Compound  Theory  Activation barrier from the separately adsorbed reactants [eV]
surface reaction MoO2Cl2(ads) + B(ads) → MoO2Cl(ads) + BCl(ads) on Mo(110)  RPBE//rev-vdW-DF2  0.93